Computed values

crystal & space group & case & functional & remark & result \\
\hline
Ge3Se4Sn2Te & Cm, monoclinic & (010) facet, 8.2 Å film & DFT-HSE06 & - & nearest-neighbor distance averaged over all atoms 2.601 angstrom; slab thickness between the outermost nuclei 6.568 angstrom; shortest interatomic distance d_min 2.399 angstrom \\
L12 MnNi3 & Pm-3m & Zn substituting for Mn, 1 in 8 & r2SCAN+rVV10 & - & substitution energy 0.46 eV \\
titanium monoxide & P-62m, hexagonal & Ce atom occupying a Ti lattice site (6-fold site), 16.7% Ce & DFT-r2SCAN & - & cell parameter a 5.120 angstrom; length of lattice vector c 3.037 angstrom; ⟨d_NN⟩ (dopant site, 6-fold coordination) 2.336 angstrom; volume change per atom 12.04 % \\
Ta11W & Cmmm & (010) surface, 13.9 Å film & r2SCAN+SOC & - & WF 4.83 eV \\
CoCuPt & I4mm, tetragonal & - & EAM (force field) & without LO-TO splitting & maximum zone-center phonon frequency (no LO-TO splitting) 260 cm^-1 \\
Ir8O15Si & R3, rhombohedral & close pair & DFT-r2SCAN & - & mean density of states in a window of roughly ±0.4 eV centred on E_F 0.571 states/eV per atom \\
Ga2MgN4Sn & Pm, monoclinic & neutral Mg vacancy, 32-atom cell & DFT-HSE06 & - & calculated widest gap in the density of states around E_F 0.841 eV; calculated energy of the lowest unoccupied state relative to the highest occupied state 0.841 eV; net spin magnetisation per cell 2 μ_B; largest atomic spin magnetic moment 0.693 μ_B \\
CdMgSe4Zn2 & I-42m, tetragonal & Br atom occupying a Se lattice site, 1 in 16 & DFT-HSE06 & - & calculated widest gap in the density of states around E_F 2.189 eV; calculated energy of the lowest unoccupied state relative to the highest occupied state 0.000 eV \\
InGa2AlP4 & P3m1 & (11-20) surface, 3.9 Å film & BLYP+D3(BJ) & - & CBM depth below vacuum 3.24 eV \\
AuNiSbSn & P3m1, trigonal & (11-20) facet, 6.2 Å film & HISS+SOC & doubtful: it includes the strain energy of another functional's geometry & surface energy per unit area 0.93 J/m2 \\
LaNiCuSi2 & P4/nmm & (100) surface, 4.1 Å film & DFT-r2SCAN & - & surface energy per unit area 1.39 J/m2 \\
HfP2Sc & R-3m, rhombohedral & (10-10) facet, 10.6 Å film & optPBE-vdW & doubtful: it includes the strain energy of another functional's geometry & surface energy per unit area 2.10 J/m2 \\
ordered Sn0.5Ge0.1875Si0.3125 & Pm, monoclinic & Bi atom occupying a Sn lattice site (site 7 of 8), 1 in 16 & N12 & - & mean density of states in a window of roughly ±0.4 eV centred on E_F 0.175 states/eV per atom \\
BaS3Y2 & P-3m1, trigonal & Sc atom occupying an Y lattice site, 1 in 8 & DFT-HSE06 & - & mean density of states in a window of roughly ±0.4 eV centred on E_F 0.332 states/eV per atom \\
SrPdIn & P-62m & (10-10) surface, 6.5 Å film & DFT-HSE06 & - & WF 2.57 eV \\
Ge2TaTi2Zr & P4mm, tetragonal & neutral Ta vacancy, 24-atom cell & r2SCAN+SOC & - & mean density of states in a window of roughly ±0.4 eV centred on E_F 0.749 states/eV per atom \\